First-principles data

We ran r2SCAN on r2SCAN+rVV10 geometries on intact adsorbed SiMe2(NMe2)2 on (101)-oriented α-cristobalite SiO2 with 4.9 × 10¹⁴ surface F atoms/cm² (adsorbate coverage of 0.61 per nm²) and found that its change in the vacuum energy level from the adsorbate-free to the adsorbate-covered surface is -1.19 eV.
When an O atom (bonded to 1 Ga and 2 Zn; 3.28 Å from the defect) at an O vacancy holding one H (charge +1; as H on metal; the missing O was bonded to 1 In and 2 Ga; nearest metals Ga at 1.7 Å, In at 2.7 Å, Ga at 2.9 Å, Ga at 3.0 Å and Zn at 3.1 Å) in amorphous 1:2:1 indium-gallium-zinc oxide is calculated with r²SCAN (remark: such values missed their lab check; a learned potential made the glass), the ¹⁷O NMR quadrupolar coupling parameter C_Q is 5.22 MHz and the electric-field-gradient (EFG) asymmetry η is 0.84.
When an O atom (neighbours Ga at 2.01 Å (which has 5 O), Ga at 2.03 Å (5 O), In at 2.10 Å (5 O), In at 2.39 Å (6 O)) in amorphous In-Ga-Zn oxide (In:Ga:Zn = 2:3:1) (defect-free, quenched sample 8, 1 eV broadening, energy scale calibrated to ZnO's measured peak) is calculated with LAK with a full core hole on r2SCAN geometries (remark: such values missed their lab check; a learned potential made the glass), the X-ray absorption onset E_onset at the O K edge (0.25 Mb criterion) is 531.99 eV, the E_centroid (O K-edge XAS, 528–548 eV) is 538.37 eV, the energy of the 1st of 4 peaks in the oxygen K-edge X-ray absorption spectrum is 534.1 eV, the position of the 2nd of 4 oxygen K-edge absorption peaks is 536.6 eV, the position of the 3rd of 4 oxygen K-edge X-ray absorption peaks is 540.1 eV and the O K-edge XAS peak position (4th of 4 peaks) is 545.8 eV.
When a substrate-free Hf0.5Zr0.5O2 film with a thickness of 8 cation layers, cut parallel to the (011) plane of the polar Pca21 crystal (c polar axis, Hf and Zr ordered in alternate planes, -1.5% biaxial in-plane strain, 1 pairs of OH⁻ (positive face) and H⁺ (negative face) per 36 Å² cell) is calculated with r2SCAN+rVV10 (remark: not checked against measurements; the bare film is only metastable; sensitive to the arrangement of H), the ionization energy shift with respect to the bare film (referenced to the bulk band edge, average of both faces) is 0.47 eV.